DFT results

m-hafnia, fluorine–fluorine complex ($\mathrm{F_{O}}$–$\mathrm{F_{i}}$), charge -1, spin 1/2, on the O site with 3 Hf at a mean 2.08 Å, about C1 symmetry, nucleus: O with 4 Hf at 2.13 to 2.23 Å, 2.23 Å from the atom with the most spin
functional: r2SCAN on HSE06 geometries
¹⁷O NQCC: -0.99 MHz
local spin population from Voronoi analysis: 0.050 electrons